First-principles data

Task: estimate the r2SCAN+rVV10 result for Sn₅SbSe₄ (No. 87).
Answer: N(EF) 0.31 per eV per atom

Task: estimate the r2SCAN+rVV10 result for PaBeRbSe₄ (No. 11).
Answer: shortest Be–Se distance 2.20 Å, shortest Pa–Se distance 2.74 Å and shortest Rb–Se distance 3.30 Å